{"compound": "Y2Ni3Ge", "space_group": "R-3m", "method": "r2SCAN", "NN Ni–Ge separation [angstrom]": 2.53, "NN Y–Ni separation [angstrom]": 2.98}
{"compound": "Ca3RhBi3", "space_group": "C2/m", "method": "r2SCAN+rVV10", "NN Rh–Bi separation [angstrom]": 2.67, "NN Ca–Bi separation [angstrom]": 3.15}
{"compound": "thallium silver manganese chloride (Tl3AgMn2Cl8)", "space_group": "P-3m1", "method": "r2SCAN+U+rVV10", "NN Mn–Cl separation [angstrom]": 2.30, "NN Ag–Cl separation [angstrom]": 2.68, "NN Tl–Cl separation [angstrom]": 2.95}
{"compound": "Hf4BC2", "space_group": "Cmcm", "method": "r2SCAN", "NN Hf–C separation [angstrom]": 2.23, "NN Hf–B separation [angstrom]": 2.40}
{"compound": "rubidium uranium technetium oxide (Rb2U3TcO12)", "space_group": "R-3m", "method": "r2SCAN", "NN Tc–O separation [angstrom]": 1.98, "NN U–O separation [angstrom]": 2.00, "NN Rb–O separation [angstrom]": 3.37}
{"compound": "Ag7SeS3", "space_group": "Cm", "method": "r2SCAN", "NN Ag–S separation [angstrom]": 2.49, "NN Ag–Se separation [angstrom]": 2.60}
{"compound": "thallium bismuth neptunium sulfide (Tl2BiNpS4)", "space_group": "P2/m", "method": "r2SCAN+rVV10", "NN Np–S separation [angstrom]": 2.81, "NN Bi–S separation [angstrom]": 2.83, "NN Tl–S separation [angstrom]": 3.19}
{"compound": "barium silver bromide (Ba2Ag2Br)", "space_group": "R-3m", "method": "r2SCAN+rVV10", "distance between nearest silver atoms [angstrom]": 2.73, "NN Ba–Ag separation [angstrom]": 3.45, "NN Ba–Br separation [angstrom]": 3.50}